r²SCAN + dilute-defect thermodynamics predicts that a Nb-on-Si antisite defect (Nb_{Si}) in niobium disilicide (space group P6₂22) (remark: not checked against measurements) has an effective formation energy at 300 °C in the stoichiometric crystal of 3.55 eV, an apparent defect formation energy at 300 °C, 0.2 at.% excess Nb of 0.00 eV and an apparent defect formation energy at 300 °C, 0.2 at.% excess Si of 6.89 eV.

optB88-vdW on rev-vdW-DF2 geometries predicts that an ordered monolayer of the carboxylic acid C3H6O2 (R-COOH → RCOO* + H*, R = ethyl, H* on a surface anion) on pristine m-HfO₂(001) (areal density 2.53 nm⁻², 2-molecule supercell) (remark: this kind of calculation missed its lab check; such changes were mostly too negative; includes a rearrangement of the surface) has a coating-induced work function change Δφ from the vacuum level shift under flat-band conditions of -1.76 eV.

transition-state theory on PBEsol predicts that an Mo adatom at a close-packed step on Mo(110) with Ni at alternate step-edge sites (remark: the same calculation in r2SCAN+rVV10 missed its lab check on barriers; the adatom is metastable, as it's lower once it enters or rearranges the surface; the added element's arrangement is assumed) has an intralayer hop rate per path on the terrace, 25 °C of 3.2 s⁻¹, an intralayer hop rate per path on the terrace, 100 °C of 750 s⁻¹, an intralayer hop rate per path on the terrace, 250 °C of 380000 s⁻¹ and an intralayer hop rate per path on the terrace, 400 °C of 1.2e+07 s⁻¹.

PBEsol on HSE06 geometries gives the model's 60 Ga atoms bonded to four N in the GaN in a stack of SiO2 on the polar faces of GaN (remark: atoms' shifts narrowly missed their lab check; one small model of the interface) a mean initial-state ΔBE(Ga 2p) relative to the GaN interior average of 0.01 eV, a minimum Ga 2p binding-energy shift in the initial-state approximation, referenced to the mean line inside the GaN of -0.31 eV and a maximum initial-state chemical shift of the Ga 2p binding energy from its average inside the GaN of 0.36 eV.